Calculated properties

- Pb3MgSe2Te2 (R3m): DFT-r2SCAN lowest zone-center optical phonon frequency (negative if imaginary) 35.54 cm-1
- CsCaBN₂ (#119): EV93 CBM effective mass 0.53 m_e
- NbCu2Al (P63/mmc): DFT-HSE06 density of electronic states g(E) within roughly 0.2 eV on either side of the Fermi level 0.217 states/eV per atom
- Zr₂CO (#51), lattice fixed to that of Zr₂CN: DFT-r2SCAN electron-phonon coupling parameter 0.444, electron mean free path λ (300 K) 6.754 nm
- KNiF₂Cl₂ (#123): DFT-PBEsol density of electronic states g(E) within roughly 0.2 eV on either side of the Fermi level 0.310 states/eV per atom, isotropic shear modulus μ (Hill approximation) 30.02 GPa, Hill Young's modulus EH 76.12 GPa, elastic stiffness constant C11 126.0 GPa, elastic stiffness constant C12 28.52 GPa, elastic stiffness constant C13 27.02 GPa
- Cs₃KH₃Br (#47): DFT-HSE06 computed energy gap 3.53 eV
- GaAl₂As₂Sb (#8): rev-vdW-DF2 CBM effective mass 0.06 m_e
- CoNiAgIr (#25), -0.5% [010] uniaxial strain: DFT-r2SCAN atomic volume 13.7 Å^3/atom
- BaSr₂O₃ (#71): HLE17 CBM effective mass 0.59 m_e
- Cd₂Sn₂BiAs₃ (#5): DFT (LDA) (remark: doubtful: it includes the strain energy of another functional's geometry) E_f -0.01 eV atom⁻¹
- Ca₂AlN₄ (#139), lattice fixed to that of Ca₂AlO₄: DFT-HSE06 computed energy gap 0.00 eV
- WTaCu₂ (#187): optB88-vdW (remark: doubtful: it includes the strain energy of another functional's geometry) E_f 0.36 eV atom⁻¹
- TaV₂C₂ (#166): DFT-r2SCAN lattice constant a 3.019 Å, c 21.02 Å, crystal density 9.208 g/cc, mean NN distance 2.062 Å
- RbBC (#194): DFT (LDA) (remark: without LO-TO splitting) maximum zone-center phonon frequency (no LO-TO splitting) 800 cm-1
- NaHHfF6 (P1): WC (remark: doubtful: it includes the strain energy of another functional's geometry) E_f -3.04 eV atom⁻¹
- ScSbTe (#129): DFT-HSE06 E_f -0.92 eV atom⁻¹
- Au₂CdSnSeSTe₂ (#8): PET-MAD-S 1.6 (machine-learned potential) E_f -0.23 eV atom⁻¹
- K₂HfBrI₅ (#107): r²SCAN+SOC computed energy gap 2.11 eV
- MnIrPtAl (F-43m): DFT-r2SCAN density of electronic states g(E) within roughly 0.2 eV on either side of the Fermi level 0.310 states/eV per atom, ⟨vF⟩ 5.921 10⁵ m/s, maximum local spin moment 3.994 μB
- Hf3RuCd2 (P4/mmm): vdW-DF density of electronic states g(E) within roughly 0.2 eV on either side of the Fermi level 0.798 states/eV per atom
- TiIrRhIn (#119): r²SCAN-L computed energy gap 0.00 eV
- Al₂NP (#160): DFT-r2SCAN atomic volume 15.0 Å^3/atom
- Pb2Ge2SeSTe2 (Pm): DFT-r2SCAN (remark: doubtful: the cells may differ in a second way, such as a distortion that only some of them made, so their differences needn't come from the stated change) atomic volume 29.0 Å^3/atom
- La₂PbSnO₆ (#148): DFT-PBEsol ε(0) 26.6